First-principles data

At the evGW0@PBEsol level, C2Cl3N in P21/c (at 1.5 GPa) shows a calculated Eg^dir of 7.644 eV.
At the HSE06 level, tetragonal FeCaSrBaO6 in P42/mmc, no. 131 shows a DOS near EF (about ±0.4 eV) of 0.241 states/eV per atom, a DOS spin polarization near EF of -99.38 % and a largest local magnetic moment (spin contribution) of 2.615 μ_B.
According to RPA@r2SCAN, rhombohedral boron subnitride B13N2 has an E_f of -0.20 eV per atom.
According to rVV10, orthorhombic SnNbMo2S8 in Amm2, no. 38 (under uniaxial strain of -2.4% in the [001] direction, other dimensions fixed) has a DOS near EF (about ±0.4 eV) of 0.446 states/eV per atom, an E_strain of 4.532 meV/atom and a σ (uniaxial, tension positive) of -2.977 GPa.